| crystal | symmetry | system | functional | remark | energy of substitution [eV] |
|---|---|---|---|---|---|
| Bi4Sr8OF2 | I4/mmm | Se_Bi defect (14-fold site), 1-in-8 replacement | HSE06 hybrid DFT | doubtful: it includes the strain energy of another functional's geometry | -0.43 |
| 15R-zinc sulfide | R3m | Te_S defect (site 1 of 5), 1-in-15 replacement | PET-MAD-S 1.6 (machine-learned potential) | - | 1.33 |
| LiHFeAsO5 | P-1 | P_O defect (site 4 of 5), 1-in-20 replacement | r2SCAN meta-GGA | not the ground state | 4.91 |
| Au3Pt | P-6m2 | Pd_Pt defect, 1-in-9 replacement | HSE06 hybrid DFT | - | -0.23 |
| Zr2InN | P63/mmc | Al substituting for In, 1 in 8 | PET-OMat-S (machine-learned potential) | - | 0.10 |
| Al9LaCa2 | R-3m | Sr_Ca defect, 1-in-8 replacement | r2SCAN+SOC | doubtful: it includes the strain energy of another functional's geometry | 0.28 |
| V3Ba2O9 | P21 | W_V defect (site 2 of 3), 1-in-6 replacement | r2SCAN+D3(BJ)-ATM | - | 1.21 |
| YAg6Al4 | P-6m2 | Au substituting for Ag (11-fold site), 1 in 18 | rev-vdW-DF2 | doubtful: it includes the strain energy of another functional's geometry | -0.75 |
| Ru2CaBa3O9 | P63/mmc | Cl_O defect (next to 1 Ru), 1-in-18 replacement | r2SCAN meta-GGA | not the ground state; doubtful: it includes the strain energy of another functional's geometry | 1.32 |
| Co3B2O6 | Pnnm | Cu substituting for Co (site 1 of 2), 1 in 12 | HSE06 hybrid DFT | not the ground state | 1.81 |
| Al2Ga4N3P3 | R3 | As_N defect, 1-in-6 replacement | HSE06 hybrid DFT | doubtful: it includes the strain energy of another functional's geometry | -0.36 |
| MoTa4Si3C8 | P3m1 | N_C defect (site 4 of 8), 1-in-24 replacement | HSE06 hybrid DFT | doubtful: it includes the strain energy of another functional's geometry | -1.12 |
| Cd2BaCs2Te4 | P-1 | Se_Te defect (3-fold site), 1-in-12 replacement | TPSS | doubtful: it includes the strain energy of another functional's geometry | -0.29 |
| Zn8VHf3 | Cm | Al_Zn defect (site 2 of 4), 1-in-24 replacement | DFT (PBEsol) | - | -0.39 |
| cubic antiperovskite Sr3NBi | - | Si_N defect, 1-in-7 replacement | PBEsol+D3 | doubtful: it includes the strain energy of another functional's geometry | 4.24 |
| Cd2NaKSb2 | P-3m1 | Cs_K defect, 1-in-4 replacement | HSE06 hybrid DFT | - | -0.03 |
| Nb5Se4 | I4/m | Ga substituting for Nb (7-fold site), 1 in 15 | r2SCAN+D3(BJ)-ATM | - | 1.91 |
| CuAu-type IrNb | - | Y_Nb defect, 1-in-16 replacement | vdW-DF3-opt1 | doubtful: it includes the strain energy of another functional's geometry | 0.52 |
| Zn2Hg2S3Te | Pm | P_S defect (site 3 of 6), 1-in-12 replacement | r2SCAN+SOC | doubtful: it includes the strain energy of another functional's geometry | 0.99 |
| Hf2Ge | I4/mcm | Au substituting for Ge, 1 in 8 | r2SCAN meta-GGA | doubtful: it includes the strain energy of another functional's geometry | 1.53 |
| MgCa2Li4Si2N6 | C2/m | In_Si defect, 1-in-4 replacement | MACE-MPA-0 (machine-learned potential) | - | 4.85 |
| Cs3SO4F | P-43m | Cl substituting for F, 1 in 4 | r2SCAN meta-GGA | - | 1.98 |
| zinc-blende GaAs | F-43m | Re substituting for Ga, 1 in 16 | MACE-MPA-0 (machine-learned potential) | - | 2.73 |
| orthorhombic perovskite zinc metagermanate | - | P_O defect (4-fold site), 1-in-24 replacement | r2SCAN meta-GGA | - | 6.75 |